Computed values

r²SCAN run on SrAg3Ga3 (R-3m) finished: reflectance at a wavelength of 450 nm = 67 %, reflectance at a wavelength of 550 nm = 70 %, reflectance at a wavelength of 633 nm = 70 %, reflectance at a wavelength of 650 nm = 70 %